Simulation summary

- SrGa4O7 (space group C2/c): PBEsol+D3(BJ) (remark: doubtful: it includes the strain energy of another functional's geometry) ΔHf -2.19 eV per atom
- Mo2GaC MAX phase (space group P63/mmc), Br substituting for C, 1 in 8: r2SCAN+D3(BJ)-ATM ΔE_sub 4.05 eV